Simulation summary

When RuOF5⁻ (aq) (six-coordinate octahedral, total spin 0) is calculated with B3LYP-D4/C-PCM with 12 explicit outer waters (remark: a closed shell was kept, though an open one is lower), the average Ru–F bond length is 1.917 Å, the average Ru–O distance to the oxo ligands is 1.620 Å, the no. of H-bonds donated to outer H₂O is 0.00 and the number of H-bonds accepted by the solute from the outer waters is 4.
When the etch step (*Ge)(*GeH)2GeH + H2O(g) → (*Ge)(*GeH)GeH(OH) + *GeH2 (H2O breaking the Ge-Ge chain bond) on (110)-oriented germanium in which every top surface atom carries one H atom (in-plane cell area of 1.36 nm²) is calculated with HSE06-D3(BJ)//r²SCAN+rVV10 (remark: r2SCAN+rVV10 missed its lab check on barriers), the E_act (adsorbed reactants → TS) is 1.96 eV, the ETS (relative to separated reactants) is 1.83 eV, the reverse activation barrier is 0.79 eV and the ΔE‡_overall (maximum of Ej − Ei with state j after state i) is 1.96 eV.